Task: estimate the HSE06 result for Ca2O2F2 (No. 12).
Answer: calculated VBM–CBM gap 5.81 eV